## zinc blende indium monophosphide in F4̄3m, carbon substituting for phosphorus next to a phosphorus-on-indium antisite (CP–PIn), Q = 0, S = 1/2, point group ~Cs
r2SCAN on HSE06 geometries results
total spin-up minus spin-down population of the C atoms: 0.06 electrons
total spin-up minus spin-down population of the In atoms: 0.18 electrons
total spin-up minus spin-down population of the P atoms: 0.77 electrons